Rh2Sc7S2 (Imm2) was studied in DFT (r2SCAN), where its principal component of the electric field gradient at the rhodium site equals -14.4 ×10²¹ V/m² and its EFG asymmetry parameter η at the Rh site equals 0.79.
Y2RuIr3Si4 (P-4m2) was studied in DFT (r2SCAN), where its principal component of the electric field gradient at the yttrium site equals 2.07 ×10²¹ V/m², its EFG asymmetry parameter η at the Y site equals 0.08, its principal component of the electric field gradient at the ruthenium site equals 9.27 ×10²¹ V/m², its EFG asymmetry parameter η at the Ru site equals 0.00, its magnitude of the Ru quadrupole coupling constant equals 103 MHz and its highest zero-field quadrupole resonance frequency of the Ru nuclei equals 30.9 MHz.
Within DFT (r2SCAN), La2Ge3 (Immm) is found to have a principal component of the electric field gradient at the lanthanum site of 5.95 ×10²¹ V/m², an EFG asymmetry parameter η at the La site of 0.35, a magnitude of the La quadrupole coupling constant of 29.6 MHz and a highest zero-field quadrupole resonance frequency of the La nuclei of 6.27 MHz.
Y7In3C2 (Cmmm) was studied in DFT (r2SCAN), where its principal component of the electric field gradient at the carbon site equals 0.26 ×10²¹ V/m² and its EFG asymmetry parameter η at the C site equals 0.23.
RuTaS4 (Amm2) was studied in r2SCAN+rVV10, where its principal component of the electric field gradient at the ruthenium site equals 1.88 ×10²¹ V/m², its EFG asymmetry parameter η at the Ru site equals 0.99, its magnitude of the Ru quadrupole coupling constant equals 20.9 MHz, its highest zero-field quadrupole resonance frequency of the Ru nuclei equals 5.55 MHz, its principal component of the electric field gradient at the tantalum site equals -23.7 ×10²¹ V/m² and its EFG asymmetry parameter η at the Ta site equals 0.21.
Within r2SCAN+U, CsSr2Cr2F11 (I4/mmm) is found to have a principal component of the electric field gradient at the cesium site of -9.55 ×10²¹ V/m², an EFG asymmetry parameter η at the Cs site of 0.00, a magnitude of the Cs quadrupole coupling constant of 0.792 MHz, a highest zero-field quadrupole resonance frequency of the Cs nuclei of 0.170 MHz, a principal component of the electric field gradient at the strontium site of -0.30 ×10²¹ V/m² and an EFG asymmetry parameter η at the Sr site of 0.00.
Ga2FeTa6 (P-62m) was studied in DFT (r2SCAN), where its principal component of the electric field gradient at the iron site equals 6.64 ×10²¹ V/m², its EFG asymmetry parameter η at the Fe site equals 0.00, its principal component of the electric field gradient at the gallium site equals 5.84 ×10²¹ V/m², its EFG asymmetry parameter η at the Ga site equals 0.00, its magnitude of the Ga quadrupole coupling constant equals 24.1 MHz and its highest zero-field quadrupole resonance frequency of the Ga nuclei equals 12.1 MHz.
Mo4GaSnC2 (P-6m2) was studied in DFT (r2SCAN), where its principal component of the electric field gradient at the carbon site equals 0.21 ×10²¹ V/m² and its EFG asymmetry parameter η at the C site equals 0.00.
Within DFT (r2SCAN), Zr2CuS4 (Fd-3m) is found to have a principal component of the electric field gradient at the copper site of 0.00 ×10²¹ V/m², a principal component of the electric field gradient at the zirconium site of 2.01 ×10²¹ V/m², an EFG asymmetry parameter η at the Zr site of 0.00, a magnitude of the Zr quadrupole coupling constant of 8.55 MHz, a highest zero-field quadrupole resonance frequency of the Zr nuclei of 2.57 MHz and a principal component of the electric field gradient at the sulfur site of 2.71 ×10²¹ V/m².
Ru4YP12 (Im-3) was studied in DFT (r2SCAN), where its principal component of the electric field gradient at the yttrium site equals 0.00 ×10²¹ V/m², its principal component of the electric field gradient at the ruthenium site equals 8.81 ×10²¹ V/m², its EFG asymmetry parameter η at the Ru site equals 0.00, its magnitude of the Ru quadrupole coupling constant equals 98.0 MHz, its highest zero-field quadrupole resonance frequency of the Ru nuclei equals 29.4 MHz and its principal component of the electric field gradient at the phosphorus site equals -5.68 ×10²¹ V/m².
Within DFT (r2SCAN), Pd2YLaAs2 (P-3m1) is found to have a principal component of the electric field gradient at the arsenic site of -6.66 ×10²¹ V/m², an EFG asymmetry parameter η at the As site of 0.00, a magnitude of the As quadrupole coupling constant of 50.1 MHz and a highest zero-field quadrupole resonance frequency of the As nuclei of 25.1 MHz.
K2Mg3SiAs4 (C222) was studied in r2SCAN+rVV10, where its principal component of the electric field gradient at the arsenic site equals 17.3 ×10²¹ V/m², its EFG asymmetry parameter η at the As site equals 0.41, its magnitude of the As quadrupole coupling constant equals 130 MHz and its highest zero-field quadrupole resonance frequency of the As nuclei equals 67.0 MHz.